DFT results

compound  case  method  remark  result
neutral Al atom interacting with a neutral Si atom in vacuum  lowest-energy electronic solution found, classical scattering integral over the repulsive part of the pair potential, Si impact on Al at rest, energy as E_lab  scalar-relativistic r2SCAN  not checked against measurements  nuclear stopping cross section (at 204 eV) 271 eV Å²; nuclear stopping cross section (at 612 eV) 433 eV Å²; nuclear stopping cross section (at 2041 eV) 657 eV Å²; nuclear stopping cross section (at 6123 eV) 774 eV Å²
an isolated pair of neutral Si and Cd atoms  lowest electronic state found, classical scattering by the repulsive part of the potential, Si striking Cd at rest, by laboratory energy  scalar-relativistic r2SCAN  not checked against measurements  nuclear stopping cross section (at 125 eV) 150 eV Å²; nuclear stopping cross section (at 375 eV) 279 eV Å²; nuclear stopping cross section (at 1250 eV) 474 eV Å²; nuclear stopping cross section (at 3750 eV) 680 eV Å²
neutral Pd atom interacting with a neutral Bi atom in vacuum  lowest-energy electronic solution found, classical scattering integral over the repulsive part of the pair potential, Bi impact on Pd at rest, energy as E_lab  scalar-relativistic r2SCAN  not checked against measurements  nuclear stopping cross section (at 296 eV) 764 eV Å²; nuclear stopping cross section (at 889 eV) 1520 eV Å²; nuclear stopping cross section (at 2964 eV) 2920 eV Å²; nuclear stopping cross section (at 8891 eV) 4920 eV Å²
neutral Mg atom interacting with a neutral Rb atom in vacuum  lowest-energy electronic solution found, classical scattering integral over the repulsive part of the pair potential, Mg impact on Rb at rest, energy as E_lab  scalar-relativistic r2SCAN  not checked against measurements  nuclear stopping cross section (at 128 eV) 165 eV Å²; nuclear stopping cross section (at 385 eV) 266 eV Å²; nuclear stopping cross section (at 1284 eV) 431 eV Å²; nuclear stopping cross section (at 3853 eV) 586 eV Å²
neutral Y atom interacting with a neutral Ta atom in vacuum  lowest-energy electronic solution found, classical scattering integral over the repulsive part of the pair potential, Y impact on Ta at rest, energy as E_lab  scalar-relativistic r2SCAN  not checked against measurements  nuclear stopping cross section (at 149 eV) 325 eV Å²; nuclear stopping cross section (at 447 eV) 637 eV Å²; nuclear stopping cross section (at 1491 eV) 1220 eV Å²; nuclear stopping cross section (at 4474 eV) 2030 eV Å²
neutral Se atom interacting with a neutral Re atom in vacuum  lowest-energy electronic solution found, classical scattering integral over the repulsive part of the pair potential, Se impact on Re at rest, energy as E_lab  scalar-relativistic r2SCAN  not checked against measurements  nuclear stopping cross section (at 142 eV) 284 eV Å²; nuclear stopping cross section (at 427 eV) 552 eV Å²; nuclear stopping cross section (at 1424 eV) 1040 eV Å²; nuclear stopping cross section (at 4272 eV) 1740 eV Å²
neutral Ag atom interacting with a neutral Os atom in vacuum  lowest-energy electronic solution found, classical scattering integral over the repulsive part of the pair potential, Os impact on Ag at rest, energy as E_lab  scalar-relativistic r2SCAN  not checked against measurements  nuclear stopping cross section (at 276 eV) 663 eV Å²; nuclear stopping cross section (at 829 eV) 1310 eV Å²; nuclear stopping cross section (at 2764 eV) 2590 eV Å²; nuclear stopping cross section (at 8291 eV) 4420 eV Å²
neutral Na atom interacting with a neutral Pb atom in vacuum  lowest-energy electronic solution found, classical scattering integral over the repulsive part of the pair potential, Na impact on Pb at rest, energy as E_lab  scalar-relativistic r2SCAN  not checked against measurements  nuclear stopping cross section (at 111 eV) 79.4 eV Å²; nuclear stopping cross section (at 333 eV) 144 eV Å²; nuclear stopping cross section (at 1111 eV) 244 eV Å²; nuclear stopping cross section (at 3333 eV) 363 eV Å²
neutral Sc atom interacting with a neutral Tc atom in vacuum  lowest-energy electronic solution found, classical scattering integral over the repulsive part of the pair potential, Tc impact on Sc at rest, energy as E_lab  scalar-relativistic r2SCAN  not checked against measurements  nuclear stopping cross section (at 318 eV) 500 eV Å²; nuclear stopping cross section (at 953 eV) 973 eV Å²; nuclear stopping cross section (at 3178 eV) 1810 eV Å²; nuclear stopping cross section (at 9534 eV) 2720 eV Å²
neutral Cl atom interacting with a neutral Os atom in vacuum  lowest-energy electronic solution found, classical scattering integral over the repulsive part of the pair potential, Cl impact on Os at rest, energy as E_lab  scalar-relativistic r2SCAN  not checked against measurements  nuclear stopping cross section (at 119 eV) 127 eV Å²; nuclear stopping cross section (at 356 eV) 242 eV Å²; nuclear stopping cross section (at 1186 eV) 439 eV Å²; nuclear stopping cross section (at 3559 eV) 678 eV Å²
neutral Mg atom interacting with a neutral Sn atom in vacuum  lowest-energy electronic solution found, classical scattering integral over the repulsive part of the pair potential, Sn impact on Mg at rest, energy as E_lab  scalar-relativistic r2SCAN  not checked against measurements  nuclear stopping cross section (at 588 eV) 624 eV Å²; nuclear stopping cross section (at 1765 eV) 1130 eV Å²; nuclear stopping cross section (at 5884 eV) 1860 eV Å²; nuclear stopping cross section (at 17653 eV) 2640 eV Å²
neutral V atom interacting with a neutral Ge atom in vacuum  lowest-energy electronic solution found, classical scattering integral over the repulsive part of the pair potential, V impact on Ge at rest, energy as E_lab  scalar-relativistic r2SCAN  not checked against measurements  nuclear stopping cross section (at 170 eV) 302 eV Å²; nuclear stopping cross section (at 510 eV) 551 eV Å²; nuclear stopping cross section (at 1701 eV) 927 eV Å²; nuclear stopping cross section (at 5104 eV) 1420 eV Å²
neutral Zr atom interacting with a neutral Os atom in vacuum  lowest-energy electronic solution found, classical scattering integral over the repulsive part of the pair potential, Os impact on Zr at rest, energy as E_lab  scalar-relativistic r2SCAN  not checked against measurements  nuclear stopping cross section (at 309 eV) 636 eV Å²; nuclear stopping cross section (at 926 eV) 1310 eV Å²; nuclear stopping cross section (at 3085 eV) 2590 eV Å²; nuclear stopping cross section (at 9256 eV) 4330 eV Å²
neutral H atom interacting with a neutral Co atom in vacuum  lowest-energy electronic solution found, classical scattering integral over the repulsive part of the pair potential, H impact on Co at rest, energy as E_lab  scalar-relativistic r2SCAN  not checked against measurements  nuclear stopping cross section (at 102 eV) 2.45 eV Å²; nuclear stopping cross section (at 305 eV) 3.48 eV Å²; nuclear stopping cross section (at 1017 eV) 4.11 eV Å²; nuclear stopping cross section (at 3051 eV) 3.61 eV Å²
an isolated pair of neutral Xe and Ta atoms  lowest electronic state found, classical scattering by the repulsive part of the potential, Ta striking Xe at rest, by laboratory energy  scalar-relativistic r2SCAN  not checked against measurements  nuclear stopping cross section (at 238 eV) 696 eV Å²; nuclear stopping cross section (at 713 eV) 1320 eV Å²; nuclear stopping cross section (at 2378 eV) 2470 eV Å²; nuclear stopping cross section (at 7135 eV) 4160 eV Å²
an isolated pair of neutral Si and Tc atoms  lowest electronic state found, classical scattering by the repulsive part of the potential, Si striking Tc at rest, by laboratory energy  scalar-relativistic r2SCAN  not checked against measurements  nuclear stopping cross section (at 129 eV) 164 eV Å²; nuclear stopping cross section (at 386 eV) 300 eV Å²; nuclear stopping cross section (at 1287 eV) 494 eV Å²; nuclear stopping cross section (at 3861 eV) 711 eV Å²
neutral Li atom interacting with a neutral Hf atom in vacuum  lowest-energy electronic solution found, classical scattering integral over the repulsive part of the pair potential, Hf impact on Li at rest, energy as E_lab  scalar-relativistic r2SCAN  not checked against measurements  nuclear stopping cross section (at 2672 eV) 409 eV Å²; nuclear stopping cross section (at 8016 eV) 649 eV Å²; nuclear stopping cross section (at 26719 eV) 975 eV Å²; nuclear stopping cross section (at 80157 eV) 1240 eV Å²
an isolated pair of neutral Cd and Hg atoms  lowest electronic state found, classical scattering by the repulsive part of the potential, Cd striking Hg at rest, by laboratory energy  scalar-relativistic r2SCAN  not checked against measurements  nuclear stopping cross section (at 156 eV) 421 eV Å²; nuclear stopping cross section (at 468 eV) 821 eV Å²; nuclear stopping cross section (at 1560 eV) 1570 eV Å²; nuclear stopping cross section (at 4681 eV) 2640 eV Å²
an isolated pair of neutral Ar and Sb atoms  lowest electronic state found, classical scattering by the repulsive part of the potential, Ar striking Sb at rest, by laboratory energy  scalar-relativistic r2SCAN  not checked against measurements  nuclear stopping cross section (at 133 eV) 233 eV Å²; nuclear stopping cross section (at 398 eV) 408 eV Å²; nuclear stopping cross section (at 1328 eV) 692 eV Å²; nuclear stopping cross section (at 3984 eV) 1010 eV Å²
neutral Pd atom interacting with a neutral La atom in vacuum  lowest-energy electronic solution found, classical scattering integral over the repulsive part of the pair potential, La impact on Pd at rest, energy as E_lab  scalar-relativistic r2SCAN  not checked against measurements  nuclear stopping cross section (at 231 eV) 572 eV Å²; nuclear stopping cross section (at 692 eV) 1160 eV Å²; nuclear stopping cross section (at 2305 eV) 2270 eV Å²; nuclear stopping cross section (at 6916 eV) 3710 eV Å²
neutral F atom interacting with a neutral Se atom in vacuum  lowest-energy electronic solution found, classical scattering integral over the repulsive part of the pair potential, F impact on Se at rest, energy as E_lab  scalar-relativistic r2SCAN  not checked against measurements  nuclear stopping cross section (at 124 eV) 99.9 eV Å²; nuclear stopping cross section (at 372 eV) 184 eV Å²; nuclear stopping cross section (at 1241 eV) 292 eV Å²; nuclear stopping cross section (at 3722 eV) 395 eV Å²
neutral S atom interacting with a neutral Zr atom in vacuum  lowest-energy electronic solution found, classical scattering integral over the repulsive part of the pair potential, Zr impact on S at rest, energy as E_lab  scalar-relativistic r2SCAN  not checked against measurements  nuclear stopping cross section (at 385 eV) 584 eV Å²; nuclear stopping cross section (at 1154 eV) 1060 eV Å²; nuclear stopping cross section (at 3845 eV) 1710 eV Å²; nuclear stopping cross section (at 11536 eV) 2470 eV Å²
neutral Sr atom interacting with a neutral Ba atom in vacuum  lowest-energy electronic solution found, classical scattering integral over the repulsive part of the pair potential, Sr impact on Ba at rest, energy as E_lab  scalar-relativistic r2SCAN  not checked against measurements  nuclear stopping cross section (at 164 eV) 473 eV Å²; nuclear stopping cross section (at 491 eV) 850 eV Å²; nuclear stopping cross section (at 1638 eV) 1490 eV Å²; nuclear stopping cross section (at 4914 eV) 2370 eV Å²
neutral Cl atom interacting with a neutral Ar atom in vacuum  lowest-energy electronic solution found, classical scattering integral over the repulsive part of the pair potential, Cl impact on Ar at rest, energy as E_lab  scalar-relativistic r2SCAN  not checked against measurements  nuclear stopping cross section (at 189 eV) 323 eV Å²; nuclear stopping cross section (at 566 eV) 560 eV Å²; nuclear stopping cross section (at 1887 eV) 809 eV Å²; nuclear stopping cross section (at 5662 eV) 1040 eV Å²